DFT results

Cd2Mg2S3Se [Pmm2] / r²SCAN / static permittivity: 7.7